Calculated properties

Pd4Te (#114), (110) surface, slab thickness = 11.4 Å
functional: PBEsol
γ_surf: 1.02 J m⁻²

FePt4Ni3 (#139), (100) surface, slab thickness = 5.7 Å
functional: r²SCAN
γ_surf: 2.33 J m⁻²

Ti6N5 (C2/m), (110) surface, 8.5 Å film
functional: PET-MAD-S 1.6 (machine-learned potential)
γ_surf: 2.83 J m⁻²

Zr6GeBi2 (P-62m), (10-10) surface, 13.2 Å film
functional: r²SCAN
γ_surf: 1.34 J m⁻²

HfPo (P63/mmc), (11-20) surface, 3.7 Å film
functional: PBEsol
γ_surf: 0.77 J m⁻²

Pb5STe4 (C2/m), (110) surface, 8.5 Å film
functional: r²SCAN
γ_surf: 0.32 J m⁻²

Cd2OSe (#62), (100) surface, slab thickness = 6.0 Å
functional: PBEsol+D3
remark: doubtful: it includes the strain energy of another functional's geometry
γ_surf: 0.57 J m⁻²

CuAl4 (#139), (110) surface, slab thickness = 8.0 Å
functional: LDA
remark: doubtful: it includes the strain energy of another functional's geometry
γ_surf: 1.19 J m⁻²

KNaTl2O2 (#8), (010) surface, slab thickness = 7.1 Å
functional: HSE06
γ_surf: 0.20 J m⁻²

Ba2PtAl2 (#166), (11-20) surface, slab thickness = 8.6 Å
functional: r²SCAN
remark: doubtful: it includes the strain energy of another functional's geometry
γ_surf: 0.66 J m⁻²

UBiTe (P4/nmm), (100) surface, 6.5 Å film
functional: PBEsol
γ_surf: 0.86 J m⁻²

AuSb (#225), (110) surface, slab thickness = 4.0 Å
functional: HSE06
remark: doubtful: it includes the strain energy of another functional's geometry
γ_surf: 0.65 J m⁻²

TlCdAsBr6 (#149), (11-20) surface, slab thickness = 10.4 Å
functional: r²SCAN
γ_surf: 0.13 J m⁻²

Pd2Au2Ag3 (#12), (110) surface, slab thickness = 3.7 Å
functional: PBEsol
γ_surf: 1.58 J m⁻²

Co2ZnGe (P4/mmm), (110) surface, 10.0 Å film
functional: r2SCAN+rVV10
γ_surf: 1.71 J m⁻²

Mo2CrRuN4 (#156), (11-20) surface, slab thickness = 5.6 Å
functional: LDA
remark: doubtful: it includes the strain energy of another functional's geometry
γ_surf: 2.56 J m⁻²